Computed values

When a RuO$_{2}$ contact to c-BN(110) is calculated with r2SCAN with HSE06 band edges (remark: this method failed its lab check), the electron Schottky barrier is 4.00 eV and the hole Schottky barrier is 1.78 eV.

When R-3c Al2O3(0001) on P-3m1 CaMg2N2(0001) is calculated with r2SCAN+rVV10 with HSE06 band edges, the VBO (Al$_{2}$O$_{3}$ relative to CaMg$_{2}$N$_{2}$) is -4.68 eV and the CBO (Al$_{2}$O$_{3}$ relative to CaMg$_{2}$N$_{2}$) is 0.21 eV.

We ran r2SCAN+rVV10 with HSE06 band edges on C2/c Cu6Sn5(100) on Pm-3m KTaO3(110) (remark: this method failed a lab check: a barrier's change between two metals on one substrate) and found that its electron Schottky barrier is -0.22 eV and its hole Schottky barrier is 3.65 eV.

When the MgAl$_{2}$O$_{4}$(001)/Ni(001) interface is calculated with r2SCAN+rVV10 with HSE06 band edges, the electron Schottky barrier is 3.31 eV.

When Bi(0001) on YVO4(110) (zircon structure) is calculated with r2SCAN+rVV10 with HSE06 band edges, the electron Schottky barrier is 0.39 eV.

We ran r2SCAN+rVV10 on a Cu$_{3}$Al(100) (Pmmn)/CaTi$_{2}$O$_{4}$(001) (Cmcm) junction and found that its interface separation energy is 1.80 J/m², its shortest nearest-neighbor distance across the interface is 2.84 Å and its contact potential difference Φ(Cu$_{3}$Al) − Φ(CaTi$_{2}$O$_{4}$) is 2.26 eV.

When F-43m ThNiSn(110) on P-4m2 InGaP2(112) [zincblende (110)] is calculated with r2SCAN+rVV10, the interface separation energy is 1.71 J/m², the shortest nearest-neighbor distance across the interface is 2.32 Å and the interfacial dipole shift is -1.24 eV.

We ran r2SCAN+rVV10 with HSE06 band edges on the PdS(001) (P4$_{2}$/m)/PbF$_{4}$(001) (I4/mmm) heterojunction and found that its VBO (PdS relative to PbF$_{4}$) is 2.82 eV and its CBO (PdS relative to PbF$_{4}$) is -0.05 eV.

We ran r2SCAN+rVV10 on a TiP$_{2}$S$_{6}$(110) (Fdd2)/SrTe(100) (Fm-3m) junction and found that its interface separation energy is 0.25 J/m², its shortest nearest-neighbor distance across the interface is 3.23 Å and its interfacial dipole shift is 0.76 eV.

We ran r2SCAN with HSE06 band edges on YGa on diamond(110) (remark: this method failed its lab check) and found that its electron Schottky barrier is 4.44 eV and its hole Schottky barrier is 0.86 eV.

We ran r²SCAN on largely disordered LuRe on amorphous ZrO2 with 7 O/nm² between them (remark: a learned potential made the glass) and found that its separated-electrode WF is 3.410 eV.

We ran r2SCAN+rVV10 with HSE06 band edges on the CsH(111) (Fm-3m)/NdNbO$_{4}$(22-1) (C2/c) heterojunction (remark: 4f levels left out) and found that its VBO (CsH relative to NdNbO$_{4}$) is 4.65 eV and its CBO (CsH relative to NdNbO$_{4}$) is 2.68 eV.

When the RuP$_{2}$(010) (Pnnm)/RbI(110) (Fm-3m) heterojunction is calculated with r2SCAN+rVV10 with HSE06 band edges, the VBO (RuP$_{2}$ relative to RbI) is 1.03 eV and the CBO (RuP$_{2}$ relative to RbI) is -2.53 eV.

We ran r²SCAN on a Pt$_{3}$Sn contact to β-Ga$_{2}$O$_{3}$(001) and found that its specific interfacial energy is 0.78 J/m².

We ran r2SCAN+rVV10 on a ScAlN$_{2}$(100) (Pmc2$_{1}$) [wurtzite (11-20)]/BiNbO$_{4}$(010) (Pnna) junction and found that its interface separation energy is 1.58 J/m², its shortest nearest-neighbor distance across the interface is 2.16 Å and its interfacial dipole shift is -0.11 eV.

We ran r2SCAN with HSE06 band edges on HfO$_{2}$ with a largely disordered AgSr overlayer, interfacial oxygen 4.5 nm⁻² (remark: a learned potential made the glass; doubtful) and found that its hole Schottky barrier is 4.313 eV.

We ran r2SCAN+rVV10 on bilayer CoNiTe$_{4}$ and found that its normal stiffness K$_{n}$ is 92.9 GPa/nm, its in-plane interlayer spring constant per unit area (k$_{∥}$) is 16.8 GPa/nm and its interlayer distance between facing atomic planes is 2.849 Å.

We ran r2SCAN+rVV10 with HSE06 band edges on the BaO(100) (Fm-3m)/Ge(100) (Fd-3m) heterojunction and found that its VBO (BaO relative to Ge) is -3.29 eV and its CBO (BaO relative to Ge) is -0.73 eV.

We ran r2SCAN+rVV10 on a HfB$_{2}$(10-11) (P6/mmm)/MgTiO$_{3}$(0001) (R-3) junction (remark: this method failed a lab check: work of separation) and found that its interface separation energy is 1.33 J/m².

We ran r2SCAN+rVV10 with HSE06 band edges on the ZrO$_{2}$(110) (Pca2$_{1}$)/KHoS$_{2}$(10-14) (R-3m) heterojunction (remark: 4f levels left out) and found that its VBO (ZrO$_{2}$ relative to KHoS$_{2}$) is -2.11 eV and its CBO (ZrO$_{2}$ relative to KHoS$_{2}$) is 0.21 eV.

We ran r2SCAN+rVV10 on a SnSe(010) (Cmcm)/YF$_{3}$(010) (Pnma) junction and found that its interface separation energy is 0.26 J/m², its shortest nearest-neighbor distance across the interface is 2.96 Å and its interfacial dipole shift is -0.01 eV.

We ran r2SCAN+rVV10 on a ZrO$_{2}$(100) (Pca2$_{1}$)/GeS(001) (Pnma) junction and found that its interface separation energy is 0.43 J/m², its shortest nearest-neighbor distance across the interface is 2.01 Å and its interfacial dipole shift is 0.04 eV.

We ran HSE06 + SOC on the junction between In$_{0.625}$Al$_{0.375}$As$_{0.8125}$P$_{0.1875}$ and InP on InP(001) and found that its CBO (InP relative to In$_{0.625}$Al$_{0.375}$As$_{0.8125}$P$_{0.1875}$) is -0.125 eV, its VBO (In$_{0.625}$Al$_{0.375}$As$_{0.8125}$P$_{0.1875}$ relative to InP) is 0.183 eV, its calculated band gap of In$_{0.625}$Al$_{0.375}$As$_{0.8125}$P$_{0.1875}$ is 1.326 eV and its calculated band gap of InP is 1.384 eV.

When HfSiO$_{4}$ with a crystalline TiAlN$_{2}$ overlayer, interfacial oxygen 4.5 nm⁻² is calculated with r²SCAN (remark: a learned potential made the glass; this method failed its lab check), the gate electrode EWF is 5.025 eV.